Calculated properties

FeCo3Pt4 in I4/mmm, tetragonal, iridium atom occupying a cobalt lattice site (next to 4 Co and 8 Pt), substitution level 1/12 by TM (remark: doubtful) => net μ_spin per cell 39.24 μB